Simulation summary

| formula | system | method | remark | onset of the O K-edge absorption (where the cross-section reaches 0.25 Mb) [eV] | centroid of the O K-edge absorption (over 528 to 548 eV) [eV] | peak energy of the O K-edge absorption (1st of 2 peaks) [eV] | peak energy of the O K-edge absorption (2nd of 2 peaks) [eV] |
|---|---|---|---|---|---|---|---|
| amorphous In-Ga-Zn-O (In:Ga:Zn = 1:1:2) | O atom (neighbours Zn at 1.96 Å (which has 4 O), In at 2.05 Å (4 O), In at 2.14 Å (5 O); 2.45 Å from the defect) at an O vacancy (charge +2; the missing O was bonded to 2 In and 1 Ga; nearest metals In at 2.2 Å, Ga at 2.5 Å, In at 2.5 Å, Zn at 3.4 Å and In at 3.9 Å), 1 eV broadening, energies calibrated against the measured ZnO peak | r2SCAN with a full core hole | such values missed their lab check; a learned potential made the glass; includes a lasting rearrangement of the glass | 530.92 | 538.04 | 532.2 | 536.6 |
| amorphous In-Ga-Zn-O (In:Ga:Zn = 2:1:2) | O atom (neighbours Zn at 1.93 Å (which has 5 O), Zn at 1.95 Å (4 O), Zn at 1.97 Å (4 O)), defect-free, melt-quenched sample 4, broadened by 1 eV, energy scale aligned to the experimental peak of ZnO | r2SCAN with a full core hole | such values missed their lab check; a learned potential made the glass | 531.71 | 537.98 | 534.7 | 544.9 |